## NbTa<sub>4</sub>VC<sub>6</sub> (space group P-3m1), neutral Va<sub>V</sub> center, vs. pure elements, 48 atoms/cell
DFT-HSE06 results
remark: doubtful: it includes the strain energy of another functional's geometry
defect formation energy: 4.68 eV

## Ge<sub>6</sub>SSe<sub>4</sub>Te (space group P1), neutral v<sub>Se</sub> center (site 2 of 4), vs. pure elements, 24 atoms/cell
DFT-PBEsol results
defect formation energy: 2.10 eV